rhombohedral Mg3ZnPt6Si2 in R3m, No. 160; PET-OMAD-S (machine-learned potential) (remark: doubtful: the cell and its end members may not have kept one structure); mixing enthalpy with respect to R-3m Mg2Pt3Si and R-3m Zn2Pt3Si -8.130 meV per atom
rhombohedral MgZn3Pt6Si2 in R3m, No. 160; DFT (PBEsol) (remark: doubtful: the cell and its end members may not have kept one structure); mixing enthalpy with respect to R-3m Mg2Pt3Si and R-3m Zn2Pt3Si -6.033 meV per atom